TiO₂(101) (anatase, clean surface), surface O atom (bonded to 2 Ti, and to Ti of the adsorbate; level with the adsorbate-free surface's top heavy atom; one of 2 alike) beside intact adsorbed TiCl4, coverage 0.86 × 10¹⁴ cm⁻² | r2SCAN+rVV10 | shortest bond length O-Ti 1.94 Å | longest bond length O-Ti 2.05 Å | bond length O-Ti (to the adsorbate) 1.90 Å